First-principles data

When TiCo6Si6 (P6/mmm) is calculated with SevenNet-l3i5 (machine-learned potential), the bulk modulus B_0 is 212 GPa.
We ran SevenNet-0 (machine-learned potential) on trigonal HfMoN2 (No. 164) and found that its bulk modulus B_0 is 291 GPa.
As measured, unstrained TiN (rock salt (B1), Fm-3m) has a bulk modulus of 288 GPa. When cubic TiN (titanium nitride) (No. 225) (lattice fixed to that of ZrN) is calculated with GGA-PBEsol, the bulk modulus B_0 is 88 GPa.
When orthorhombic RuMo3Si8 (No. 65) is calculated with PET-OMat-S (machine-learned potential), the bulk modulus B_0 is 166 GPa.